Calculated properties

crystal  case  functional  remark  result
clean C54-TiSi2(001) slab  surface Ti atom (bonded to 8 Si, and to N of the adsorbate; 0.1 Å below the adsorbate-free surface's top heavy atom) beside intact adsorbed NH, coverage = 0.64/nm2  PBEsol ΔSCF on r2SCAN+rVV10 geometries  its lab check passed, but had no case like this; the thin slab distorts; the surface is metastable, as it has a lower form; its calibration, in a metal, may not carry over  Ti 2p3/2 binding energy (referenced to the Fermi level, calibrated to one measured line) 453.80 eV
clean TiN(100)  surface Ti atom (bonded to 5 N, and to C of the adsorbate; 0.1 Å above the adsorbate-free surface's top heavy atom) beside the adsorbed product of the step GaEt3 → GaEt2* + Et*, coverage = 0.86/nm2  PBEsol ΔSCF on r2SCAN+rVV10 geometries  its lab check passed, but had no case like this; its calibration, in a metal, may not carry over; the product may have lower forms  Ti 2p3/2 binding energy (referenced to the Fermi level, calibrated to one measured line) 454.98 eV
clean anatase-TiO2(101) slab  surface Ti atom (bonded to 5 O; 4.5 Å below the adsorbate-free surface's top heavy atom) beside reacted XeF2 (split into Xe (with no bond to the surface) and 2 × F (on Ti)), coverage = 0.86/nm2  r2SCAN ΔSCF on r2SCAN+rVV10 geometries  its lab check passed, but had no case like this; its calibration, in a metal, may not carry over; other products may be lower; less sure for a transition metal in a compound  binding energy E_b of the titanium 2p3/2 level with respect to the vacuum level of the surface without adsorbates (calibrated to one measured line) 463.23 eV
bare Ti(0001)  surface Ti atom (bonded to 2 H and 9 Ti, and to C of the adsorbate; 0.2 Å above the adsorbate-free surface's top heavy atom; one of 2 alike) beside reacted SiMe3(NHSiMe3) (split into C6H12NSi2 (on Ti) and 7 × H (on Ti)), coverage 0.84 per nm²  PBEsol ΔSCF on r2SCAN+rVV10 geometries  its lab check passed, but had no case like this; other products may be lower  Ti 2p3/2 binding energy (referenced to the Fermi level, calibrated to one measured line) 453.97 eV; Ti 2p3/2 BE shift from the substrate signal 0.24 eV